DFT results

Crystal & Symmetry & Case & Theory & Remark & Result \\
\hline
Cr23C6 & Fm-3m & - & DFT (LDA) & - & N(E) within ~0.4 eV of E_F 0.871 states/eV per atom \\
MnTa & - & (110) film, ca. 13 Å thick, outermost manganese exchanged for ruthenium & hybrid DFT (HSE06) & - & N(E) within ~0.2 eV of E_F 0.320 states/eV per atom \\
ZnNi2Mn(1 1 0) slab & #225 & 4.0 Å slab & CHGNet 0.3.0 (machine-learned potential) & - & γ_surf 1.12 J/m² \\
BiAuPd4Mg2 & #166 & neutral Mg antisite on the Bi site, 32-atom supercell, elemental reference states & vdW-DF3-opt2 & doubtful: it includes the strain energy of another functional's geometry & formation energy E_f -1.04 eV \\
SrH12O6Cl2 & #150 & Te replacing Cl, substitution level 1/4 & DFT (r2SCAN) & - & total spin moment per cell 1 μB; maximum atom-resolved spin moment 0.400 μB \\
BaCu2Al3 & P6/mmm & Li substituting for Cu, 1 in 12 & SG4 & - & N(E) within ~0.4 eV of E_F 0.367 states/eV per atom \\
Al8V4Sc & #139 & Zn replacing Al (10-fold site), substitution level 1/16 & hybrid DFT (HSE06) & - & substitution energy E_sub 0.76 eV \\
Hf4ZrS8Te2 & P3m1 & Se substituting for S (site 2 of 8), 1 in 24 & r2SCAN+D3(BJ) & - & unit-cell parameter a 3.696 Å; unit cell dimension c 30.54 Å; ⟨d_NN⟩ (dopant site, 3-fold coordination) 2.677 Å; ΔV/V (per-atom volumes) 0.466 % \\
In2NbTa2Se6 & #155 & - & MACE-MPA-0 (machine-learned potential) & - & softest optical mode frequency at q = 0 (negative if unstable) 30.09 cm⁻¹ \\
Al3Ga4CuLa2 & #115 & neutral vacancy on the Al sublattice (5-fold site), 30-atom supercell, elemental reference states & N12 & doubtful: it includes the strain energy of another functional's geometry & formation energy E_f 0.64 eV \\
wurtzite-derived Mg2PN3 & - & Bi replacing P, substitution level 1/8 & LAK & doubtful: it includes the strain energy of another functional's geometry & substitution energy E_sub 7.51 eV \\
Ti2GaC MAX phase & P63/mmc & (10-10) surface, 10.5 Å film & SevenNet-l3i5 (machine-learned potential) & - & γ_surf 2.06 J/m² \\
GeP & - & Si replacing P in a sheet, substitution level 1/24 & DFT (r2SCAN) & - & unit-cell parameter a 3.646 Å; distance between the outermost atomic planes 4.540 Å; ⟨d_NN⟩ (dopant site, 3-fold coordination) 2.352 Å; relative change in area per atom 0.803 % \\
Pb4SnSeTe4 & I4mm & (110) surface, 9.5 Å film & DFT (PBEsol) & - & computed energy band gap 0.50 eV \\
BiAgSrBa(1 1 0) slab & #216 & 11.5 Å slab & DFT (r2SCAN) & - & VBM depth below vacuum 2.92 eV \\
Rh2Cr & #63 & - & DFT (LDA) & - & N(E) within ~0.2 eV of E_F 0.842 states/eV per atom \\